1. Li2BaGe2N4 [P4/m]: r2SCANh net magnetic moment 0.00 μB/atom
2. Cu2CdSiS4 [Pmn21]: r2SCAN+rVV10 bulk modulus 84 GPa
3. PtTi4O10 [P4_2/mnm]: r2SCAN+U net magnetic moment 0.00 μB/atom
4. YMg3BeB27 [Cm]: r2SCAN formation energy -0.20 eV/atom
5. ZrSb2 [I4/mcm], (211) surface: r2SCAN surface energy 1.04 J/m2
6. (0 1 0) Ba2SrIn2O6 surface [C2/c]: r2SCAN ionization energy 3.63 eV
7. ZrTeO5 [C2/c]: r2SCAN electronic permittivity by r2SCAN 4.24
8. KBa3Sr4Ir4Ta4O24 [P-42m]: r2SCAN shear modulus 89 GPa, Young's modulus 233 GPa
9. Rb6K2Na3InAl4F24 [R-3m]: r2SCAN density 3.74 g/cm³, energy above competing phases 36 meV/atom, cohesive energy 4.54 eV/atom
10. Ba5NiBi3 [P6_3/mcm]: r2SCAN (remark: the magnetic order is undecided) net magnetic moment 0.11 μB/atom
11. hafnium diarsenide (HfAs2) [Pnma]: r2SCAN volume 18.8 Å³/atom
12. bismuth trisulfide (Bi2S3) [R-3m]: HSE06+D3 formation energy -0.35 eV/atom; vs experiment: Bi2S3 (bismuthinite, Pnma): formation enthalpy -143.1 kJ/mol